{"compound": "intermetallic Au₉Sn", "space_group": "C2/m", "method": "DFT-r2SCAN", "V/N [A^3/atom]": 18.1}